1. Ba2PdSe [R-3m], (11-20) surface plane, film thickness 4.6 Å: HSE06 theoretical E_gap 1.49 eV
2. Ca2PbSnO6, (010) film, ≈12-Å-thick layer with the outermost O substituted by Se, indices in the ordered crystal's lattice basis: HSE12 theoretical E_gap 2.05 eV
3. Ta3W4 [I4/mmm]: HSE06 theoretical E_gap 0.00 eV
4. RbNaZnS2 [C2/c], (001) surface plane, film thickness 10.6 Å: HSE06 theoretical E_gap 3.15 eV
5. V5Mo3 [P4/mmm], (110) surface plane, film thickness 8.5 Å: PBEsol theoretical E_gap 0.00 eV
6. ZrGe3 [Cmcm], (001) surface plane, film thickness 9.6 Å: HISS theoretical E_gap 0.00 eV
7. Sc4AgZn5 [P4/mmm], (110) surface, 4.6 Å film: PBEsol theoretical E_gap 0.00 eV
8. Ta2MnRu [P4/mmm], (110) surface plane, film thickness 4.3 Å: PBEsol theoretical E_gap 0.00 eV
9. ordered Cs0.875Na0.125Te [Cm]: sX-LDA theoretical E_gap 1.31 eV
10. Ce2Cu2In [P4/mbm]: OFR2 theoretical E_gap 0.00 eV
11. HgGa2Po4 [I-42m], (101) surface plane, film thickness 11.0 Å: HISS+SOC theoretical E_gap 0.75 eV
12. NaCd2InS4 [I-42m], (100) surface, 6.0 Å film: LDA theoretical E_gap 1.40 eV
13. Fr2NiCl6 [Fm-3m], (110) surface plane, film thickness 14.5 Å: HSE06 theoretical E_gap 2.00 eV
14. FeZn2 [I4_1/amd]: HSE06 theoretical E_gap 0.00 eV
15. MoPt2-type WPt2, (010) surface plane, film thickness 3.9 Å: r²SCAN theoretical E_gap 0.00 eV
16. MnFe2Ni2 [P4/mmm], (110) surface plane, film thickness 5.2 Å: HSE06 theoretical E_gap 0.00 eV